Simulation summary

compound	case	functional	remark	standard-state Gibbs free energy change (25 °C) [kJ mol⁻¹]
aqueous conversion of [InI(H2O)5]²⁺ (octahedral, singlet) to [InI(H2O)6]²⁺ (pentagonal bipyramidal, singlet)	balanced by liquid water	ωB97M-V/SMD//B3LYP-D4 with 12 explicit outer waters and a learned potential's vibrations	not checked against measurements; unsure by about 10 kJ/mol	12.0
aqueous conversion of [Hg(C2O4)(H2O)3] (distorted square pyramidal, singlet, ligand bound by 2 carboxyl O) to [Hg(C2HO4)(OH)] (linear, singlet, ligand bound by 1 carboxyl O, protonated at carboxyl O)	balanced by liquid water; ligand, in any protonation state: oxalate	PBE0-D3(BJ)/SMD//B3LYP-D4 with no outer waters	not checked against measurements	-19.1